Simulation summary

Crystal & Space group & Method & ΔE$_{f}$ [eV/atom] \\
\hline
KGaAl$_{2}$SnP$_{4}$ & P6$_{3}$mc, hexagonal & r2SCAN+rVV10 & -0.55 \\